{"formula": "Ca₂NiO₆Te", "sg": "P2₁/c", "case": "neutral O-site vacancy", "xc": "r2SCAN meta-GGA", "change of the net moment by a vacancy [μB]": 0.00}